DFT results

- B7NAs6 [I-4m2], on the lattice of B7NP6: HSE06 computed minimum vertical band gap 0.646 eV
- C19Cr2Fe3O19Sb2 [P-1, triclinic], uniaxial [010] strain of -2%: Hartree-Fock computed minimum vertical band gap 7.781 eV
- C28H14O6 [P21/c, monoclinic], at 8 GPa: HSE06+D3(BJ) computed minimum vertical band gap 0.906 eV, harmonic average of the effective mass of holes over crystal directions 1.376 m₀
- CdClI [P21/m], +3.6% uniaxial strain along [001], other dimensions held: LDA computed minimum vertical band gap 2.062 eV
- Ge6Se5Te [C2/m, monoclinic], ε = +3% along [100], all other strain components zero: GW (G₀W₀@r2SCAN) (remark: doubtful: the gap is so narrow that the bands may be crossed or inverted) computed minimum vertical band gap 0.164 eV
- Cu3BrI2 [Imm2, orthorhombic]: HSE06 computed minimum vertical band gap 2.492 eV, harmonic average of the effective mass of holes over crystal directions 0.519 m₀
- GeO2 (germanium dioxide) [Ama2, orthorhombic]: HSE06 computed minimum vertical band gap 5.776 eV, median photon energy of the optical transitions 12.56 eV [experimental value: GeO2 (rutile, P42/mnm): band gap 4.68 eV]
- cubic magnesium germanide: HSE06@PBE computed minimum vertical band gap 1.709 eV [experimental value: smallest direct gap 1.64 eV]